formula  space group  system  theory  remark  mean atomic volume [Å³ per atom]
ordered Sr₀.₅Ca₀.₅Zr₀.₅Ti₀.₅O₃  #82  -1% uniaxial strain along [100]  LDA  -  12
Hf₃GeO₈  #47  -  PBEsol  -  12
RuPdSn8  I-4c2  -  SevenNet-0 (machine-learned potential)  -  24
Nb₂MnCa₃O₉  #164  -  PBE+U  -  14
CaHgGeSb2  P-6m2  -1.6% biaxial strain in the (0001) plane  PET-OMAD-S (machine-learned potential)  doubtful: it relaxed to a cell whose proportions differ from the given one's by over 8%  29
InB₂N₃  #36  +1.5% biaxial strain in the (100) plane  r2SCAN  -  9
Ga₅BN₃P₃  #8  -  PBE  -  15
Mg₃S₂Se  #164  +1% biaxial strain in the (11-20) plane  PET-MAD-S 1.6 (machine-learned potential)  -  19